Relaxed structures from a DFT study of Ir(CH2CHCH2)(CO)3 adsorbed on Ir(111) precovered with 5.6 CO per nm²

They can include metastable forms and reference structures, such as a clean host or a free molecule. Learned potentials proposed many of the starting structures, and made any amorphous part.

A slab (C15H5Ir151O12), relaxed in rev-vdW-DF2 with the first 100 atoms held:
183
Lattice="13.643 0 0 -6.8215 11.8152 0 0 0 30" pbc="T T F"
Ir 1.364 0.788 6
Ir 4.093 0.788 6
Ir 6.821 0.788 6
Ir 9.55 0.788 6
Ir 12.279 0.788 6
Ir 0 3.151 6
Ir 2.729 3.151 6
Ir 5.457 3.151 6
Ir 8.186 3.151 6
Ir 10.914 3.151 6
Ir -1.364 5.514 6
Ir 1.364 5.514 6
Ir 4.093 5.514 6
Ir 6.822 5.514 6
Ir 9.55 5.514 6
Ir -2.729 7.877 6
Ir 0 7.877 6
Ir 2.729 7.877 6
Ir 5.457 7.877 6
Ir 8.186 7.877 6
Ir -4.093 10.24 6
Ir -1.364 10.24 6
Ir 1.364 10.24 6
Ir 4.093 10.24 6
Ir 6.822 10.24 6
Ir 0 0 8.228
Ir 2.729 0 8.228
Ir 5.457 0 8.228
Ir 8.186 0 8.228
Ir 10.914 0 8.228
Ir -1.364 2.363 8.228
Ir 1.364 2.363 8.228
Ir 4.093 2.363 8.228
Ir 6.822 2.363 8.228
Ir 9.55 2.363 8.228
Ir -2.729 4.726 8.228
Ir 0 4.726 8.228
Ir 2.729 4.726 8.228
Ir 5.457 4.726 8.228
Ir 8.186 4.726 8.228
Ir -4.093 7.089 8.228
Ir -1.364 7.089 8.228
Ir 1.364 7.089 8.228
Ir 4.093 7.089 8.228
Ir 6.821 7.089 8.228
Ir -5.457 9.452 8.228
Ir -2.729 9.452 8.228
Ir 0 9.452 8.228
Ir 2.729 9.452 8.228
Ir 5.457 9.452 8.228
Ir 0 1.575 10.456
Ir 2.729 1.575 10.456
Ir 5.457 1.575 10.456
Ir 8.186 1.575 10.456
Ir 10.914 1.575 10.456
Ir -1.364 3.938 10.456
Ir 1.364 3.938 10.456
Ir 4.093 3.938 10.456
Ir 6.822 3.938 10.456
Ir 9.55 3.938 10.456
Ir -2.729 6.301 10.456
Ir 0 6.301 10.456
Ir 2.729 6.301 10.456
Ir 5.457 6.301 10.456
Ir 8.186 6.301 10.456
Ir -4.093 8.665 10.456
Ir -1.364 8.665 10.456
Ir 1.364 8.665 10.456
Ir 4.093 8.665 10.456
Ir 6.821 8.665 10.456
Ir -5.457 11.027 10.456
Ir -2.729 11.027 10.456
Ir 0 11.027 10.456
Ir 2.729 11.027 10.456
Ir 5.457 11.027 10.456
Ir 1.364 0.788 12.684
Ir 4.093 0.788 12.684
Ir 6.821 0.788 12.684
Ir 9.55 0.788 12.684
Ir 12.279 0.788 12.684
Ir 0 3.151 12.684
Ir 2.729 3.151 12.684
Ir 5.457 3.151 12.684
Ir 8.186 3.151 12.684
Ir 10.914 3.151 12.684
Ir -1.364 5.514 12.684
Ir 1.364 5.514 12.684
Ir 4.093 5.514 12.684
Ir 6.822 5.514 12.684
Ir 9.55 5.514 12.684
Ir -2.729 7.877 12.684
Ir 0 7.877 12.684
Ir 2.729 7.877 12.684
Ir 5.457 7.877 12.684
Ir 8.186 7.877 12.684
Ir -4.093 10.24 12.684
Ir -1.364 10.24 12.684
Ir 1.364 10.24 12.684
Ir 4.093 10.24 12.684
Ir 6.822 10.24 12.684
Ir 0.009 0.001 14.886
Ir 2.723 0.003 14.932
Ir 8.17 -0.001 14.921
Ir 10.902 0.009 14.896
Ir 4.098 2.35 14.91
Ir 1.374 2.376 14.905
Ir 12.264 2.358 14.881
Ir 0.01 4.733 14.919
Ir 2.718 4.725 14.923
Ir 5.462 4.709 14.894
Ir 8.182 4.701 14.913
Ir 10.904 4.714 14.879
Ir -1.36 7.087 14.891
Ir 1.371 7.08 14.888
Ir 4.088 7.103 14.918
Ir 6.825 7.085 14.874
Ir 9.545 7.093 14.879
Ir 2.73 9.443 14.905
Ir 5.453 9.448 14.889
Ir -5.441 9.462 14.91
Ir -2.747 9.46 14.899
Ir 0.012 9.452 14.899
Ir -1.352 11.81 14.927
Ir 6.827 2.352 14.957
Ir 9.55 2.364 14.954
Ir -0.002 1.582 17.02
Ir -1.368 3.923 17.031
Ir 4.103 3.921 17.032
Ir -2.761 6.311 17.015
Ir 5.508 6.333 17.032
Ir 8.175 6.323 17.045
Ir 6.823 8.646 17.047
Ir -1.379 8.658 17.033
Ir 2.746 10.995 17.048
Ir 5.461 11.018 17.029
Ir 1.367 8.609 17.068
Ir -2.744 11.009 17.061
Ir 2.701 1.638 17.171
Ir -0.14 6.304 17.201
Ir 2.859 6.277 17.195
Ir 5.424 1.548 17.273
Ir 8.205 1.54 17.259
Ir 10.964 1.54 17.296
Ir 1.328 3.945 17.258
Ir 6.798 3.983 17.286
Ir 9.578 3.984 17.288
Ir -4.094 8.65 17.296
Ir 4.116 8.682 17.309
Ir 0.004 10.94 17.294
Ir -5.476 11.045 17.293
C 5.307 1.348 19.103
C 8.315 1.421 19.101
C 11.319 1.414 19.105
C 6.716 4.115 19.128
C 9.742 4.159 19.122
C -4 8.51 19.136
C 4.158 8.921 19.136
C 0.041 10.531 19.098
C -5.72 11.065 19.119
C 2.49 2.269 19.223
C 3.363 5.958 19.213
C -0.664 6.172 19.21
H 0.349 2.566 19.34
C 1.291 3.147 19.322
Ir 1.357 6.049 19.343
H 3.384 2.824 19.544
H 2.417 1.342 19.812
O 4.357 5.876 19.849
O -1.66 6.222 19.844
O 5.242 1.202 20.249
O 11.572 1.347 20.233
O 0.064 10.247 20.22
O 8.387 1.342 20.252
O 6.682 4.164 20.282
O 9.843 4.243 20.27
O -3.946 8.428 20.287
O 4.181 9.084 20.281
O -5.883 11.09 20.265
C 1.279 4.195 20.391
C 1.398 7.019 20.949
H 2.157 4.143 21.049
H 0.356 4.186 20.984
O 1.424 7.649 21.911

A slab (C15H5Ir151O12), relaxed in rev-vdW-DF2 with the first 100 atoms held:
183
Lattice="13.643 0 0 -6.8215 11.8152 0 0 0 30" pbc="T T F"
Ir 1.364 0.788 6
Ir 4.093 0.788 6
Ir 6.821 0.788 6
Ir 9.55 0.788 6
Ir 12.279 0.788 6
Ir 0 3.151 6
Ir 2.729 3.151 6
Ir 5.457 3.151 6
Ir 8.186 3.151 6
Ir 10.914 3.151 6
Ir -1.364 5.514 6
Ir 1.364 5.514 6
Ir 4.093 5.514 6
Ir 6.822 5.514 6
Ir 9.55 5.514 6
Ir -2.729 7.877 6
Ir 0 7.877 6
Ir 2.729 7.877 6
Ir 5.457 7.877 6
Ir 8.186 7.877 6
Ir -4.093 10.24 6
Ir -1.364 10.24 6
Ir 1.364 10.24 6
Ir 4.093 10.24 6
Ir 6.822 10.24 6
Ir 0 0 8.228
Ir 2.729 0 8.228
Ir 5.457 0 8.228
Ir 8.186 0 8.228
Ir 10.914 0 8.228
Ir -1.364 2.363 8.228
Ir 1.364 2.363 8.228
Ir 4.093 2.363 8.228
Ir 6.822 2.363 8.228
Ir 9.55 2.363 8.228
Ir -2.729 4.726 8.228
Ir 0 4.726 8.228
Ir 2.729 4.726 8.228
Ir 5.457 4.726 8.228
Ir 8.186 4.726 8.228
Ir -4.093 7.089 8.228
Ir -1.364 7.089 8.228
Ir 1.364 7.089 8.228
Ir 4.093 7.089 8.228
Ir 6.821 7.089 8.228
Ir -5.457 9.452 8.228
Ir -2.729 9.452 8.228
Ir 0 9.452 8.228
Ir 2.729 9.452 8.228
Ir 5.457 9.452 8.228
Ir 0 1.575 10.456
Ir 2.729 1.575 10.456
Ir 5.457 1.575 10.456
Ir 8.186 1.575 10.456
Ir 10.914 1.575 10.456
Ir -1.364 3.938 10.456
Ir 1.364 3.938 10.456
Ir 4.093 3.938 10.456
Ir 6.822 3.938 10.456
Ir 9.55 3.938 10.456
Ir -2.729 6.301 10.456
Ir 0 6.301 10.456
Ir 2.729 6.301 10.456
Ir 5.457 6.301 10.456
Ir 8.186 6.301 10.456
Ir -4.093 8.665 10.456
Ir -1.364 8.665 10.456
Ir 1.364 8.665 10.456
Ir 4.093 8.665 10.456
Ir 6.821 8.665 10.456
Ir -5.457 11.027 10.456
Ir -2.729 11.027 10.456
Ir 0 11.027 10.456
Ir 2.729 11.027 10.456
Ir 5.457 11.027 10.456
Ir 1.364 0.788 12.684
Ir 4.093 0.788 12.684
Ir 6.821 0.788 12.684
Ir 9.55 0.788 12.684
Ir 12.279 0.788 12.684
Ir 0 3.151 12.684
Ir 2.729 3.151 12.684
Ir 5.457 3.151 12.684
Ir 8.186 3.151 12.684
Ir 10.914 3.151 12.684
Ir -1.364 5.514 12.684
Ir 1.364 5.514 12.684
Ir 4.093 5.514 12.684
Ir 6.822 5.514 12.684
Ir 9.55 5.514 12.684
Ir -2.729 7.877 12.684
Ir 0 7.877 12.684
Ir 2.729 7.877 12.684
Ir 5.457 7.877 12.684
Ir 8.186 7.877 12.684
Ir -4.093 10.24 12.684
Ir -1.364 10.24 12.684
Ir 1.364 10.24 12.684
Ir 4.093 10.24 12.684
Ir 6.822 10.24 12.684
Ir 2.725 0.006 14.93
Ir 8.169 0.004 14.907
Ir 10.916 0 14.892
Ir 4.096 2.35 14.908
Ir 1.373 2.373 14.91
Ir 6.822 2.365 14.928
Ir 9.552 2.366 14.927
Ir 12.262 2.354 14.889
Ir 0.008 4.731 14.922
Ir 2.717 4.726 14.923
Ir 5.464 4.715 14.894
Ir 8.182 4.716 14.906
Ir 10.906 4.715 14.88
Ir -1.361 7.087 14.895
Ir 1.37 7.08 14.887
Ir 4.093 7.111 14.925
Ir 6.824 7.094 14.885
Ir 9.543 7.099 14.886
Ir 2.727 9.442 14.893
Ir 5.467 9.443 14.912
Ir -5.449 9.453 14.947
Ir -2.744 9.464 14.895
Ir 0.01 9.457 14.896
Ir -6.811 11.809 14.894
Ir -1.357 11.809 14.918
Ir -0.012 1.581 17.032
Ir -1.371 3.913 17.036
Ir 4.112 3.923 17.028
Ir -2.764 6.3 17.02
Ir 5.489 6.301 17.031
Ir 8.194 6.299 17.042
Ir -1.362 8.671 17.035
Ir 2.728 11.029 17.04
Ir 5.456 11.038 17.039
Ir 8.201 1.551 17.068
Ir 1.349 8.616 17.058
Ir -2.725 11.021 17.059
Ir 2.721 1.641 17.169
Ir -0.139 6.299 17.203
Ir 2.845 6.272 17.192
Ir 10.922 1.538 17.309
Ir 5.46 1.552 17.281
Ir 1.327 3.938 17.261
Ir 6.812 3.959 17.29
Ir 9.57 3.951 17.285
Ir 6.814 8.634 17.268
Ir -4.052 8.651 17.287
Ir 4.065 8.691 17.288
Ir 0.029 10.976 17.298
Ir -5.462 11.071 17.284
C 11.052 1.324 19.136
C 5.438 1.393 19.116
C 6.747 4.104 19.13
C 9.71 4.064 19.124
C 6.8 8.374 19.101
C -3.775 8.607 19.115
C 3.865 9.005 19.097
C 0.205 10.682 19.114
C -5.613 11.175 19.117
C 2.564 2.297 19.216
C 3.36 5.981 19.215
C -0.67 6.13 19.205
H 0.414 2.518 19.346
C 1.336 3.133 19.325
Ir 1.355 6.033 19.347
H 3.448 2.887 19.506
H 2.543 1.381 19.825
O 4.365 5.933 19.837
O -1.669 6.149 19.838
O 6.798 8.2 20.243
O 3.731 9.213 20.228
O 0.327 10.465 20.244
O 11.151 1.178 20.28
O 5.423 1.281 20.267
O 9.805 4.116 20.274
O 6.711 4.18 20.282
O -3.601 8.602 20.258
O -5.717 11.245 20.268
C 1.293 4.179 20.394
H 0.363 4.155 20.975
C 1.361 6.995 20.959
H 2.164 4.14 21.063
O 1.357 7.616 21.927

A slab (C15H5Ir151O12), relaxed in rev-vdW-DF2 with the first 100 atoms held:
183
Lattice="13.643 0 0 -6.8215 11.8152 0 0 0 30" pbc="T T F"
Ir 1.364 0.788 6
Ir 4.093 0.788 6
Ir 6.821 0.788 6
Ir 9.55 0.788 6
Ir 12.279 0.788 6
Ir 0 3.151 6
Ir 2.729 3.151 6
Ir 5.457 3.151 6
Ir 8.186 3.151 6
Ir 10.914 3.151 6
Ir -1.364 5.514 6
Ir 1.364 5.514 6
Ir 4.093 5.514 6
Ir 6.822 5.514 6
Ir 9.55 5.514 6
Ir -2.729 7.877 6
Ir 0 7.877 6
Ir 2.729 7.877 6
Ir 5.457 7.877 6
Ir 8.186 7.877 6
Ir -4.093 10.24 6
Ir -1.364 10.24 6
Ir 1.364 10.24 6
Ir 4.093 10.24 6
Ir 6.822 10.24 6
Ir 0 0 8.228
Ir 2.729 0 8.228
Ir 5.457 0 8.228
Ir 8.186 0 8.228
Ir 10.914 0 8.228
Ir -1.364 2.363 8.228
Ir 1.364 2.363 8.228
Ir 4.093 2.363 8.228
Ir 6.822 2.363 8.228
Ir 9.55 2.363 8.228
Ir -2.729 4.726 8.228
Ir 0 4.726 8.228
Ir 2.729 4.726 8.228
Ir 5.457 4.726 8.228
Ir 8.186 4.726 8.228
Ir -4.093 7.089 8.228
Ir -1.364 7.089 8.228
Ir 1.364 7.089 8.228
Ir 4.093 7.089 8.228
Ir 6.821 7.089 8.228
Ir -5.457 9.452 8.228
Ir -2.729 9.452 8.228
Ir 0 9.452 8.228
Ir 2.729 9.452 8.228
Ir 5.457 9.452 8.228
Ir 0 1.575 10.456
Ir 2.729 1.575 10.456
Ir 5.457 1.575 10.456
Ir 8.186 1.575 10.456
Ir 10.914 1.575 10.456
Ir -1.364 3.938 10.456
Ir 1.364 3.938 10.456
Ir 4.093 3.938 10.456
Ir 6.822 3.938 10.456
Ir 9.55 3.938 10.456
Ir -2.729 6.301 10.456
Ir 0 6.301 10.456
Ir 2.729 6.301 10.456
Ir 5.457 6.301 10.456
Ir 8.186 6.301 10.456
Ir -4.093 8.665 10.456
Ir -1.364 8.665 10.456
Ir 1.364 8.665 10.456
Ir 4.093 8.665 10.456
Ir 6.821 8.665 10.456
Ir -5.457 11.027 10.456
Ir -2.729 11.027 10.456
Ir 0 11.027 10.456
Ir 2.729 11.027 10.456
Ir 5.457 11.027 10.456
Ir 1.364 0.788 12.684
Ir 4.093 0.788 12.684
Ir 6.821 0.788 12.684
Ir 9.55 0.788 12.684
Ir 12.279 0.788 12.684
Ir 0 3.151 12.684
Ir 2.729 3.151 12.684
Ir 5.457 3.151 12.684
Ir 8.186 3.151 12.684
Ir 10.914 3.151 12.684
Ir -1.364 5.514 12.684
Ir 1.364 5.514 12.684
Ir 4.093 5.514 12.684
Ir 6.822 5.514 12.684
Ir 9.55 5.514 12.684
Ir -2.729 7.877 12.684
Ir 0 7.877 12.684
Ir 2.729 7.877 12.684
Ir 5.457 7.877 12.684
Ir 8.186 7.877 12.684
Ir -4.093 10.24 12.684
Ir -1.364 10.24 12.684
Ir 1.364 10.24 12.684
Ir 4.093 10.24 12.684
Ir 6.822 10.24 12.684
Ir 13.633 0.004 14.892
Ir 6.836 2.35 14.916
Ir -1.368 2.375 14.91
Ir 1.375 2.386 14.863
Ir 4.11 2.353 14.87
Ir 9.541 2.352 14.902
Ir -0.011 4.71 14.922
Ir 2.715 4.728 14.899
Ir 5.464 4.725 14.882
Ir 8.168 4.722 14.924
Ir 10.912 4.714 14.894
Ir -1.355 7.091 14.895
Ir 1.366 7.099 14.895
Ir 4.088 7.102 14.9
Ir 6.83 7.078 14.903
Ir 9.546 7.083 14.885
Ir 8.184 9.45 14.872
Ir -2.709 9.46 14.907
Ir 5.436 9.484 14.935
Ir -4.085 11.809 14.882
Ir -1.356 11.797 14.923
Ir 4.086 11.809 14.929
Ir -0.004 9.449 14.963
Ir 2.734 9.448 14.957
Ir 1.367 11.807 14.954
Ir 0.052 1.583 17.015
Ir 2.737 1.599 17.016
Ir 4.065 3.927 17.04
Ir 9.558 3.942 17.049
Ir -2.744 6.28 17.031
Ir 5.444 6.284 17.032
Ir -4.125 8.665 17.034
Ir 6.853 8.685 17.048
Ir -5.463 11.013 17.028
Ir 5.414 1.591 17.053
Ir 10.923 1.596 17.089
Ir 2.726 6.247 17.054
Ir 0.004 6.267 17.051
Ir 1.38 3.901 17.225
Ir 2.758 11.03 17.245
Ir 8.199 1.609 17.257
Ir 6.765 3.963 17.291
Ir 8.188 6.333 17.311
Ir -1.415 8.602 17.287
Ir 1.356 8.588 17.272
Ir 4.147 8.608 17.304
Ir -0.03 11.036 17.264
Ir -2.793 11.054 17.301
Ir 5.535 11.059 17.337
Ir -1.39 3.949 17.385
C 8.238 1.804 19.094
C 6.391 4.077 19.097
C 8.345 6.468 19.146
C -1.706 8.35 19.098
C 1.344 8.255 19.094
C 4.411 8.276 19.107
C 2.867 10.915 19.087
C -0.142 11.057 19.108
C -3.14 11.176 19.109
C -1.656 4.342 19.169
Ir 12.477 1.435 19.275
C 6.008 11.26 19.317
C 1.39 3.597 19.35
H 1.664 1.43 19.59
H 2.454 3.736 19.616
H 0.815 4.405 19.823
C 0.992 2.252 19.86
O 8.236 1.929 20.244
O 6.132 4.175 20.221
O 1.323 8.027 20.228
O 4.572 8.04 20.226
O -1.903 8.19 20.227
O 6.376 10.528 20.174
O 2.912 10.813 20.238
O -3.393 11.272 20.236
O -1.849 4.72 20.252
O 8.453 6.555 20.294
O -0.219 11.056 20.262
C 11.295 1.475 20.751
C 0.169 2.045 20.982
H -0.242 2.911 21.507
H 0.308 1.144 21.583
O 10.671 1.539 21.717

A slab (C15H5Ir151O12), relaxed in rev-vdW-DF2 with the first 100 atoms held:
183
Lattice="13.643 0 0 -6.8215 11.8152 0 0 0 30" pbc="T T F"
Ir 1.364 0.788 6
Ir 4.093 0.788 6
Ir 6.821 0.788 6
Ir 9.55 0.788 6
Ir 12.279 0.788 6
Ir 0 3.151 6
Ir 2.729 3.151 6
Ir 5.457 3.151 6
Ir 8.186 3.151 6
Ir 10.914 3.151 6
Ir -1.364 5.514 6
Ir 1.364 5.514 6
Ir 4.093 5.514 6
Ir 6.822 5.514 6
Ir 9.55 5.514 6
Ir -2.729 7.877 6
Ir 0 7.877 6
Ir 2.729 7.877 6
Ir 5.457 7.877 6
Ir 8.186 7.877 6
Ir -4.093 10.24 6
Ir -1.364 10.24 6
Ir 1.364 10.24 6
Ir 4.093 10.24 6
Ir 6.822 10.24 6
Ir 0 0 8.228
Ir 2.729 0 8.228
Ir 5.457 0 8.228
Ir 8.186 0 8.228
Ir 10.914 0 8.228
Ir -1.364 2.363 8.228
Ir 1.364 2.363 8.228
Ir 4.093 2.363 8.228
Ir 6.822 2.363 8.228
Ir 9.55 2.363 8.228
Ir -2.729 4.726 8.228
Ir 0 4.726 8.228
Ir 2.729 4.726 8.228
Ir 5.457 4.726 8.228
Ir 8.186 4.726 8.228
Ir -4.093 7.089 8.228
Ir -1.364 7.089 8.228
Ir 1.364 7.089 8.228
Ir 4.093 7.089 8.228
Ir 6.821 7.089 8.228
Ir -5.457 9.452 8.228
Ir -2.729 9.452 8.228
Ir 0 9.452 8.228
Ir 2.729 9.452 8.228
Ir 5.457 9.452 8.228
Ir 0 1.575 10.456
Ir 2.729 1.575 10.456
Ir 5.457 1.575 10.456
Ir 8.186 1.575 10.456
Ir 10.914 1.575 10.456
Ir -1.364 3.938 10.456
Ir 1.364 3.938 10.456
Ir 4.093 3.938 10.456
Ir 6.822 3.938 10.456
Ir 9.55 3.938 10.456
Ir -2.729 6.301 10.456
Ir 0 6.301 10.456
Ir 2.729 6.301 10.456
Ir 5.457 6.301 10.456
Ir 8.186 6.301 10.456
Ir -4.093 8.665 10.456
Ir -1.364 8.665 10.456
Ir 1.364 8.665 10.456
Ir 4.093 8.665 10.456
Ir 6.821 8.665 10.456
Ir -5.457 11.027 10.456
Ir -2.729 11.027 10.456
Ir 0 11.027 10.456
Ir 2.729 11.027 10.456
Ir 5.457 11.027 10.456
Ir 1.364 0.788 12.684
Ir 4.093 0.788 12.684
Ir 6.821 0.788 12.684
Ir 9.55 0.788 12.684
Ir 12.279 0.788 12.684
Ir 0 3.151 12.684
Ir 2.729 3.151 12.684
Ir 5.457 3.151 12.684
Ir 8.186 3.151 12.684
Ir 10.914 3.151 12.684
Ir -1.364 5.514 12.684
Ir 1.364 5.514 12.684
Ir 4.093 5.514 12.684
Ir 6.822 5.514 12.684
Ir 9.55 5.514 12.684
Ir -2.729 7.877 12.684
Ir 0 7.877 12.684
Ir 2.729 7.877 12.684
Ir 5.457 7.877 12.684
Ir 8.186 7.877 12.684
Ir -4.093 10.24 12.684
Ir -1.364 10.24 12.684
Ir 1.364 10.24 12.684
Ir 4.093 10.24 12.684
Ir 6.822 10.24 12.684
Ir 0.011 -0.001 14.885
Ir 2.72 0.001 14.929
Ir 8.174 0 14.921
Ir 10.903 0.014 14.899
Ir 6.818 2.346 14.944
Ir 1.374 2.376 14.905
Ir 4.097 2.35 14.91
Ir 9.548 2.35 14.918
Ir 12.271 2.356 14.877
Ir 0.015 4.735 14.918
Ir 2.718 4.726 14.925
Ir 5.467 4.714 14.897
Ir 8.169 4.716 14.921
Ir 10.897 4.72 14.876
Ir -1.362 7.087 14.892
Ir 1.372 7.081 14.886
Ir 4.092 7.102 14.923
Ir 6.839 7.08 14.893
Ir 9.539 7.094 14.896
Ir 0.014 9.449 14.897
Ir 2.735 9.442 14.908
Ir 5.459 9.443 14.896
Ir -5.437 9.451 14.918
Ir -2.736 9.462 14.89
Ir -1.348 11.808 14.919
Ir -0.005 1.582 17.018
Ir -1.395 3.929 17.033
Ir 4.101 3.922 17.032
Ir -2.761 6.276 17.026
Ir 5.497 6.325 17.035
Ir -1.363 8.657 17.033
Ir -2.734 11.02 17.047
Ir 2.752 11.003 17.049
Ir 5.461 11.026 17.033
Ir 9.576 3.948 17.058
Ir 1.366 8.608 17.065
Ir 6.817 8.666 17.051
Ir 2.698 1.64 17.169
Ir -0.144 6.299 17.209
Ir 2.852 6.278 17.195
Ir 5.423 1.539 17.268
Ir 8.22 1.556 17.263
Ir 10.952 1.569 17.307
Ir 1.327 3.942 17.257
Ir 6.802 3.955 17.274
Ir 8.189 6.315 17.294
Ir -4.063 8.688 17.282
Ir 4.115 8.687 17.311
Ir 0.015 10.943 17.291
Ir -5.481 11.055 17.297
C 5.283 1.267 19.088
C 8.341 1.48 19.105
C 11.294 1.59 19.118
C 6.651 3.946 19.117
C 8.227 6.398 19.138
C -3.694 8.807 19.091
C 4.158 8.92 19.138
C 0.091 10.537 19.095
C -5.75 11.069 19.119
C 2.498 2.265 19.223
C 3.36 5.965 19.206
C -0.674 6.118 19.216
C 1.304 3.15 19.328
Ir 1.353 6.051 19.347
H 0.36 2.576 19.352
H 3.399 2.808 19.543
H 2.417 1.335 19.807
O 4.36 5.878 19.834
O -1.678 6.104 19.841
O 5.197 1.069 20.226
O 11.552 1.616 20.247
O -3.447 8.913 20.216
O 0.143 10.255 20.216
O 8.415 1.415 20.257
O 6.553 3.914 20.267
O 8.256 6.457 20.291
O 4.18 9.08 20.284
O -5.929 11.09 20.263
C 1.306 4.197 20.397
H 0.395 4.182 21.007
H 2.197 4.153 21.038
C 1.387 7.022 20.952
O 1.411 7.655 21.913

A slab (C15H5Ir151O12), relaxed in rev-vdW-DF2 with the first 100 atoms held:
183
Lattice="13.643 0 0 -6.8215 11.8152 0 0 0 30" pbc="T T F"
Ir 1.364 0.788 6
Ir 4.093 0.788 6
Ir 6.821 0.788 6
Ir 9.55 0.788 6
Ir 12.279 0.788 6
Ir 0 3.151 6
Ir 2.729 3.151 6
Ir 5.457 3.151 6
Ir 8.186 3.151 6
Ir 10.914 3.151 6
Ir -1.364 5.514 6
Ir 1.364 5.514 6
Ir 4.093 5.514 6
Ir 6.822 5.514 6
Ir 9.55 5.514 6
Ir -2.729 7.877 6
Ir 0 7.877 6
Ir 2.729 7.877 6
Ir 5.457 7.877 6
Ir 8.186 7.877 6
Ir -4.093 10.24 6
Ir -1.364 10.24 6
Ir 1.364 10.24 6
Ir 4.093 10.24 6
Ir 6.822 10.24 6
Ir 0 0 8.228
Ir 2.729 0 8.228
Ir 5.457 0 8.228
Ir 8.186 0 8.228
Ir 10.914 0 8.228
Ir -1.364 2.363 8.228
Ir 1.364 2.363 8.228
Ir 4.093 2.363 8.228
Ir 6.822 2.363 8.228
Ir 9.55 2.363 8.228
Ir -2.729 4.726 8.228
Ir 0 4.726 8.228
Ir 2.729 4.726 8.228
Ir 5.457 4.726 8.228
Ir 8.186 4.726 8.228
Ir -4.093 7.089 8.228
Ir -1.364 7.089 8.228
Ir 1.364 7.089 8.228
Ir 4.093 7.089 8.228
Ir 6.821 7.089 8.228
Ir -5.457 9.452 8.228
Ir -2.729 9.452 8.228
Ir 0 9.452 8.228
Ir 2.729 9.452 8.228
Ir 5.457 9.452 8.228
Ir 0 1.575 10.456
Ir 2.729 1.575 10.456
Ir 5.457 1.575 10.456
Ir 8.186 1.575 10.456
Ir 10.914 1.575 10.456
Ir -1.364 3.938 10.456
Ir 1.364 3.938 10.456
Ir 4.093 3.938 10.456
Ir 6.822 3.938 10.456
Ir 9.55 3.938 10.456
Ir -2.729 6.301 10.456
Ir 0 6.301 10.456
Ir 2.729 6.301 10.456
Ir 5.457 6.301 10.456
Ir 8.186 6.301 10.456
Ir -4.093 8.665 10.456
Ir -1.364 8.665 10.456
Ir 1.364 8.665 10.456
Ir 4.093 8.665 10.456
Ir 6.821 8.665 10.456
Ir -5.457 11.027 10.456
Ir -2.729 11.027 10.456
Ir 0 11.027 10.456
Ir 2.729 11.027 10.456
Ir 5.457 11.027 10.456
Ir 1.364 0.788 12.684
Ir 4.093 0.788 12.684
Ir 6.821 0.788 12.684
Ir 9.55 0.788 12.684
Ir 12.279 0.788 12.684
Ir 0 3.151 12.684
Ir 2.729 3.151 12.684
Ir 5.457 3.151 12.684
Ir 8.186 3.151 12.684
Ir 10.914 3.151 12.684
Ir -1.364 5.514 12.684
Ir 1.364 5.514 12.684
Ir 4.093 5.514 12.684
Ir 6.822 5.514 12.684
Ir 9.55 5.514 12.684
Ir -2.729 7.877 12.684
Ir 0 7.877 12.684
Ir 2.729 7.877 12.684
Ir 5.457 7.877 12.684
Ir 8.186 7.877 12.684
Ir -4.093 10.24 12.684
Ir -1.364 10.24 12.684
Ir 1.364 10.24 12.684
Ir 4.093 10.24 12.684
Ir 6.822 10.24 12.684
Ir -0.001 0.01 14.896
Ir 2.727 0.012 14.89
Ir 6.822 2.35 14.89
Ir -1.352 2.356 14.895
Ir 4.079 2.374 14.915
Ir 9.536 2.35 14.898
Ir -2.721 4.725 14.886
Ir 0.002 4.726 14.9
Ir 2.728 4.715 14.917
Ir 5.446 4.723 14.887
Ir 8.182 4.731 14.887
Ir -4.087 7.099 14.885
Ir -1.358 7.097 14.881
Ir 1.363 7.096 14.898
Ir 4.079 7.099 14.897
Ir 6.835 7.081 14.899
Ir -5.44 9.447 14.915
Ir -2.738 9.442 14.901
Ir 0.022 9.452 14.911
Ir 5.442 9.452 14.891
Ir -1.359 11.814 14.894
Ir 4.082 11.811 14.891
Ir 1.371 2.365 14.968
Ir 2.731 9.458 14.956
Ir 1.357 11.811 14.966
Ir 5.448 1.589 17.042
Ir 10.908 1.603 17.048
Ir -1.406 3.916 17.045
Ir 6.815 3.952 17.031
Ir 9.559 3.95 17.049
Ir 5.453 6.296 17.031
Ir 6.821 8.684 17.04
Ir -5.472 11.018 17.049
Ir -2.748 11.02 17.042
Ir 5.469 11.019 17.046
Ir -2.769 6.26 17.105
Ir -0.011 6.296 17.128
Ir 2.719 6.3 17.051
Ir -1.382 8.707 17.082
Ir 8.132 6.296 17.224
Ir 2.739 1.538 17.293
Ir -0.05 1.551 17.297
Ir 8.173 1.637 17.294
Ir 1.324 3.973 17.282
Ir 4.124 3.963 17.291
Ir 1.376 8.644 17.275
Ir 4.143 8.639 17.297
Ir -0.055 11.044 17.285
Ir 2.766 11.063 17.281
Ir -4.135 8.714 17.365
C -1.387 7.101 18.408
C 2.87 1.343 19.127
C -0.289 1.415 19.124
C 8.095 1.953 19.11
C 4.336 4.081 19.123
C 1.185 4.206 19.112
C 1.352 8.45 19.113
C 4.43 8.495 19.119
C -0.337 11.038 19.114
C 2.948 11.195 19.116
C 7.785 6.425 19.208
C -4.19 9.011 19.298
Ir -3.95 6.865 19.453
O -1.594 7.209 19.627
O 6.841 6.248 19.916
O -4.292 9.842 20.128
O 8.036 2.157 20.249
O 2.942 1.241 20.276
O -0.446 1.338 20.268
O 4.465 4.15 20.27
O 1.084 4.343 20.257
O 1.345 8.325 20.262
O 4.609 8.414 20.258
O -0.514 11.046 20.257
O 3.055 11.284 20.264
H 10.635 4.351 20.401
C 9.847 5.053 20.687
H 8.844 4.629 20.761
C -3.436 6.186 21.474
C 9.274 7.227 21.645
H -2.384 6.364 21.707
H 8.203 7.022 21.705
H -4.031 8.176 22.061
